* Mg8Ti3NbCO7N4 [P3m1]: r²SCAN density 4.41 g/cm³, energy above competing phases 25 meV/atom, cohesive energy 5.72 eV/atom, states at Fermi level 0.13 per eV per atom
* ScSbS$_3$ [No. 62]: r²SCAN+rVV10 density 3.21 g/cm³, energy above competing phases 81 meV/atom, cohesive energy 4.43 eV/atom
* Sn$_7$Bi$_4$Te$_{13}$ [No. 2]: r²SCAN+rVV10 density 6.80 g/cm³, energy above competing phases 26 meV/atom, cohesive energy 3.05 eV/atom
* PF$_3$ [No. 36]: r²SCAN+rVV10 density 2.30 g/cm³, energy above competing phases 34 meV/atom, cohesive energy 4.04 eV/atom
* Nb2ReO3 [P4/mmm]: r²SCAN density 9.62 g/cm³, energy above competing phases 441 meV/atom, cohesive energy 6.55 eV/atom, states at Fermi level 0.41 per eV per atom
* NaIO$_3$ [No. 62]: r²SCAN density 4.45 g/cm³, energy above competing phases -95 meV/atom, cohesive energy 3.13 eV/atom; vs observed: density 4.277 g/cm³ (orthorhombic, 290.65 K)
* antifluorite SnMg$_2$ [No. 225]: r²SCAN+rVV10 density 3.63 g/cm³, energy above competing phases -56 meV/atom, cohesive energy 2.63 eV/atom; vs observed: density 3.6 g/cm³ (antifluorite)
* LaSiO [No. 166]: LDA density 5.46 g/cm³, energy above competing phases 41 meV/atom, states at Fermi level 0.05 per eV per atom
* GaZnSrSi$_5$As$_2$ [No. 156]: r²SCAN density 3.90 g/cm³, energy above competing phases 118 meV/atom, cohesive energy 3.80 eV/atom, states at Fermi level 0.13 per eV per atom
* MoAl$_2$O$_6$ [No. 136]: r²SCAN density 4.73 g/cm³, energy above competing phases 60 meV/atom, cohesive energy 6.03 eV/atom
* AlInMgTe$_4$ [No. 82]: r²SCAN+rVV10 density 4.79 g/cm³, energy above competing phases -2 meV/atom, cohesive energy 3.25 eV/atom
* CuLaOS [No. 129]: r²SCAN density 6.15 g/cm³, energy above competing phases -21 meV/atom, cohesive energy 5.67 eV/atom; vs observed: density 6.14 g/cm³ (measured density)
* CaB2O4 [P-3c1]: r²SCAN density 1.49 g/cm³, cohesive energy 6.45 eV/atom; vs observed: CaB2O4 (II, Pccn): density 2.885 g/cm³ (high-pressure form made at 12-15 kbar)
* YTlTe$_4$ [No. 129]: r²SCAN+rVV10 density 6.81 g/cm³, energy above competing phases 63 meV/atom, cohesive energy 3.55 eV/atom, states at Fermi level 0.18 per eV per atom
* CuBe4O5 [P-4m2]: r²SCAN+U density 3.94 g/cm³, energy above competing phases 22 meV/atom
* AlY$_2$Si [No. 38]: PBEsol density 4.24 g/cm³, energy above competing phases -2 meV/atom, states at Fermi level 0.71 per eV per atom
* PbMg$_4$GeV$_2$O$_{12}$ [No. 24]: r²SCAN density 4.71 g/cm³, cohesive energy 5.40 eV/atom
* RhAcLa$_2$O$_7$ [No. 63]: r²SCAN density 7.34 g/cm³, energy above competing phases 18 meV/atom, cohesive energy 6.14 eV/atom
* zinc-blende BeS: r²SCAN density 2.36 g/cm³, energy above competing phases -1222 meV/atom, cohesive energy 4.60 eV/atom; vs observed: density 2.36 g/cm³ (cubic, 298 K), cohesive energy 200.8 kcal/mol (zincblende)
* AlLiO$_2$ [No. 122]: r²SCAN density 2.72 g/cm³, energy above competing phases 30 meV/atom, cohesive energy 5.65 eV/atom; vs observed: AlLiO2 (phase not stated): density 2.55 g/cm³
* α-MoCuO$_4$: r²SCAN+U density 4.31 g/cm³, energy above competing phases 12 meV/atom
* Sn$_3$Ge [No. 5]: r²SCAN density 5.39 g/cm³, energy above competing phases 84 meV/atom
* In$_2$CsSb$_2$ [No. 164]: r²SCAN+rVV10 density 5.36 g/cm³, energy above competing phases 40 meV/atom, cohesive energy 2.70 eV/atom, states at Fermi level 0.26 per eV per atom
* CaGaO$_4$B [No. 37]: r²SCAN density 3.26 g/cm³, energy above competing phases 10 meV/atom, cohesive energy 5.92 eV/atom